DFT results

gaseous GaMe2(hmds), name: (bis(trimethylsilyl)amido)dimethylgallium | ωB97X-D3(BJ) | Hirshfeld charge of the gallium atom 0.54 e | net Hirshfeld charge of each methyl (CH3) ligand -0.15 e | Hirshfeld charge on the bis(trimethylsilyl)amido ligand -0.23 e